the gas-phase formation of Ti(OH)₄ and HCl from Ti(OH)₃Cl and H₂O by protonolysis was studied in ωB97X-D3(BJ), where its first reactant's reacting Ti–Cl bond length equals 2.22 Å, its MBO(Ti–Cl) for the reacting bond in the first reactant equals 1.00, its q(Ti) (Hirshfeld, reactant 1) equals 0.64 e, its H–O bond length (reacting bond, second reactant) equals 0.96 Å and its Mayer bond order of the reacting H-O bond in the second reactant equals 1.00.